Computed values

According to HSE06+SOC, hole-type charge carriers in SiS (space group Cmc21) has a Seebeck coefficient at 600 K (doping 1e+18 per cm³) of 544 μV/K, a Seebeck coefficient at 600 K (doping 1e+19 per cm³) of 348 μV/K, a Seebeck coefficient at 600 K (doping 1e+20 per cm³) of 163 μV/K and a Seebeck coefficient at 600 K (doping 1e+21 per cm³) of 47 μV/K.

According to r²SCAN+SOC, hole-type charge carriers in Ba2Nb2O7 (space group C2/m) has a Seebeck coefficient at 600 K (doping 1e+18 per cm³) of 771 μV/K, a Seebeck coefficient at 600 K (doping 1e+19 per cm³) of 572 μV/K, a Seebeck coefficient at 600 K (doping 1e+20 per cm³) of 375 μV/K and a Seebeck coefficient at 600 K (doping 1e+21 per cm³) of 182 μV/K.

According to HSE06+SOC, holes in SrZnO2 (space group Pna21) (remark: The holes are so heavy that they may hop rather than move in bands, which the calculation assumes) has a Seebeck coefficient at 600 K (doping 1e+18 per cm³) of 863 μV/K, a Seebeck coefficient at 600 K (doping 1e+19 per cm³) of 665 μV/K, a Seebeck coefficient at 600 K (doping 1e+20 per cm³) of 466 μV/K and a Seebeck coefficient at 600 K (doping 1e+21 per cm³) of 268 μV/K.

At the r²SCAN+SOC level, hole-type charge carriers in Bi2SeS2 (space group Immm) (remark: The undoped crystal's own electrons and holes change the coefficient by 10 μV/K or more up to 10¹⁹ per cm³ at 600 K and up to 10²⁰ at 900 K, and the second set's often at heavier doping and lower temperature too. Those values, of which some even have their sign reversed, hang on the gap, and on giving electrons and holes the same relaxation time. r2SCAN usually makes a gap too narrow. HSE06 gives these bands a gap of 0.41 eV) shows a Seebeck coefficient at 600 K (doping 1e+18 per cm³) of 66 μV/K, a Seebeck coefficient at 600 K (doping 1e+19 per cm³) of 344 μV/K, a Seebeck coefficient at 600 K (doping 1e+20 per cm³) of 210 μV/K and a Seebeck coefficient at 600 K (doping 1e+21 per cm³) of 76 μV/K.

At the HSE06+SOC level, holes in Ba2SrCaSb2O (space group Immm) shows a Seebeck coefficient at 600 K (doping 1e+18 per cm³) of 471 μV/K, a Seebeck coefficient at 600 K (doping 1e+19 per cm³) of 277 μV/K, a Seebeck coefficient at 600 K (doping 1e+20 per cm³) of 104 μV/K and a Seebeck coefficient at 600 K (doping 1e+21 per cm³) of 40 μV/K.

According to r²SCAN+SOC, hole-type charge carriers in Ba3ScTe5 (space group P63/mcm) (remark: The undoped crystal's own electrons and holes change the coefficient by 10 μV/K or more up to 10²⁰ per cm³ at 300 K, up to 10²¹ at 600 K and up to 10²¹ at 900 K, and the second set's often at heavier doping and lower temperature too. Those values, of which some even have their sign reversed, hang on the overlap, and on giving electrons and holes the same relaxation time. r2SCAN can close a real gap. HSE06 gives these bands no gap) has a Seebeck coefficient at 600 K (doping 1e+18 per cm³) of 0 μV/K, a Seebeck coefficient at 600 K (doping 1e+19 per cm³) of 0 μV/K, a Seebeck coefficient at 600 K (doping 1e+20 per cm³) of -1 μV/K and a Seebeck coefficient at 600 K (doping 1e+21 per cm³) of -2 μV/K.

According to r²SCAN+SOC, hole-type charge carriers in K2Zn(NH2)4 (space group P-1) has a Seebeck coefficient at 600 K (doping 1e+18 per cm³) of 719 μV/K, a Seebeck coefficient at 600 K (doping 1e+19 per cm³) of 520 μV/K, a Seebeck coefficient at 600 K (doping 1e+20 per cm³) of 323 μV/K and a Seebeck coefficient at 600 K (doping 1e+21 per cm³) of 136 μV/K.

According to r²SCAN+SOC, conduction-band electrons in Zn2VO3(PO4) (space group Cm) (remark: The electrons are so heavy that they may hop rather than move in bands, which the calculation assumes) has a Seebeck coefficient at 600 K (doping 1e+18 per cm³) of -805 μV/K, a Seebeck coefficient at 600 K (doping 1e+19 per cm³) of -607 μV/K, a Seebeck coefficient at 600 K (doping 1e+20 per cm³) of -409 μV/K and a Seebeck coefficient at 600 K (doping 1e+21 per cm³) of -213 μV/K.

At the r²SCAN+SOC level, hole-type charge carriers in CNAS (Ca3Al3NbSi2O14) (remark: The holes are so heavy that they may hop rather than move in bands, which the calculation assumes) shows a Seebeck coefficient at 600 K (doping 1e+18 per cm³) of 823 μV/K, a Seebeck coefficient at 600 K (doping 1e+19 per cm³) of 625 μV/K, a Seebeck coefficient at 600 K (doping 1e+20 per cm³) of 426 μV/K and a Seebeck coefficient at 600 K (doping 1e+21 per cm³) of 229 μV/K.

At the r²SCAN+SOC level, conduction-band electrons in SrGa2O4 (space group P21/c) shows a Seebeck coefficient at 600 K (doping 1e+18 per cm³) of -456 μV/K, a Seebeck coefficient at 600 K (doping 1e+19 per cm³) of -262 μV/K and a Seebeck coefficient at 600 K (doping 1e+20 per cm³) of -99 μV/K.

At the HSE06+SOC level, conduction-band electrons in BaAgSF (space group P4/nmm) shows a Seebeck coefficient at 600 K (doping 1e+18 per cm³) of -469 μV/K, a Seebeck coefficient at 600 K (doping 1e+19 per cm³) of -274 μV/K and a Seebeck coefficient at 600 K (doping 1e+20 per cm³) of -109 μV/K.

According to HSE06+SOC, electrons in Cu2ZnSnS4 (space group Pmn21) has a Seebeck coefficient at 600 K (doping 1e+18 per cm³) of -375 μV/K, a Seebeck coefficient at 600 K (doping 1e+19 per cm³) of -190 μV/K and a Seebeck coefficient at 600 K (doping 1e+20 per cm³) of -66 μV/K.